Within LDA, the (001) surface of ZrCoGe (space group P4/nmm) (6.4 Å film) (remark: doubtful: it includes the strain energy of another functional's geometry) is found to have an E_surf of 1.74 J m⁻².

RbLi2F3 (space group I4/mmm, #139) was studied in GGA-PBEsol (remark: doubtful), where its orientationally averaged effective hole mass (harmonic average) equals 2.202 m₀.

The V_{Zr} (q = 0) defect in Zr2Ta3WC6 (space group P-3m1, #164) (36-atom cell, from the pure elements) was studied in BEEF-vdW (remark: doubtful: it includes the strain energy of another functional's geometry), where its E_form equals 5.71 eV.

MnFeSi2 (space group P21, #4) was studied in HSE06, where its density of states within about 0.2 eV of the Fermi energy equals 0.247 states/eV per atom, its spin polarization ratio near the Fermi energy equals 3.31 % and its highest spin magnetic moment among all atomic sites equals 2.588 μB.

Within rVV10, Cu2CrS4 (space group P-42m) is found to have a lowest optical phonon frequency at Γ (imaginary shown as negative) of 89.93 cm^-1.

The V_{W} (q = 0) defect in UWB4 (space group Cmmm, #65) (24-atom cell) was studied in r²SCAN, where its density of states within about 0.4 eV of the Fermi energy equals 0.545 states/eV per atom, its spin polarization ratio near the Fermi energy equals 34.27 % and its highest spin magnetic moment among all atomic sites equals 1.528 μB.

Within r2SCAN+SOC, the (100) surface of Y3PSb2 (space group I4/mmm) (8.4 Å film) is found to have a work function φ of 3.76 eV.

Within HSE06, the N_{O} defect (4-fold site) in RbFeS2O8 (space group P-3, #147) (1 in 24) (remark: not the ground state) is found to have a calculated HOMO-LUMO energy gap ΔE_HL of 1.694 eV, a net μ_spin per cell of 16 μB and a highest spin magnetic moment among all atomic sites of 4.293 μB.